Simulation summary

gas-phase protonolysis Sc(N(CH3)2)3 + HI → Sc(N(CH3)2)2I + HN(CH3)2 by ωB97X-D3(BJ) → Sc-I distance (new bond, first product) 2.71 Å, MBO(Sc–I) for the new bond in the first product 0.95, q_Sc (Hirshfeld, product 1) 0.62 e, distance between the newly bonded H and N atoms in the second product 1.01 Å, Mayer bond index for the H-N bond formed in the second product 0.98